Calculated properties

[PBEsol+DMFT] tetragonal CuTi4InSe8 (space group I-4m2), neutral In antisite on the Ti site (In_Ti), 28-atom simulation cell: largest lasting moment of a d shell in the paramagnet = 0.568 μB, largest instantaneous moment of a d shell = 1.591 μB
[DFT (PBEsol)] TaNbW2 (space group Fm-3m), (110) surface, 6.8 Å film: work function = 4.81 eV
[DFT (PBEsol)] tetragonal Fe2PdPt5 (space group I4/mmm) (remark: not the ground state): density = 17.36 g/cm³, mean distance to the nearest neighbour = 2.722 Å, lattice constant a = 5.447 Å, lattice constant c = 7.695 Å, mean distance from Pd to its 12 nearest neighbours = 2.723 Å, mean distance from Pt to its 12 nearest neighbours = 2.723 Å
[r2SCAN meta-GGA] CdVO3 (space group Pnma), (100) surface, 14.3 Å film: ionization energy = 3.99 eV